compound, system, theory, remark, "initial-state O 1s binding-energy shift caused by the defect (one atom 3.0 Å from the defect's centre, the higher in value of 2 sorts there) [eV]", initial-state O 1s binding-energy shift caused by the defect (one atom 3.2 Å from the defect's centre) [eV], initial-state Zn 2p binding-energy shift caused by the defect (one atom 3.3 Å from the defect's centre) [eV], initial-state Ga 2p binding-energy shift caused by the defect (one atom 3.3 Å from the defect's centre) [eV], initial-state O 1s binding-energy shift caused by the defect (one atom 3.4 Å from the defect's centre) [eV], "initial-state O 1s binding-energy shift caused by the defect (one atom 3.5 Å from the defect's centre, the lower in value of 2 sorts there) [eV]"
amorphous SiO₂ film on amorphous InGaZnO₄, "O vacancy with added N (charge +5; 0.5 Å into the amorphous InGaZnO4 from the interface; nearest its centre are N at 0.0 Å, O at 1.2 Å and O at 1.4 Å) in a stack", PBEsol on HSE06 geometries, atoms' shifts narrowly missed their lab check; one small model of the interface; includes a wider rearrangement of the stack; an unsure alignment; atoms move off their sites; the passivant doesn't stay bonded at the defect, 1.02, 1.23, 0.43, 0.58, 1.02, 0.56